- Pd2Si (I4/mmm): MACE-MPA-0 (machine-learned potential) (remark: doubtful) formation energy -0.63 eV per atom; vs expt.: Pd2Si (P-62m): formation enthalpy -0.828 eV/atom (298 K)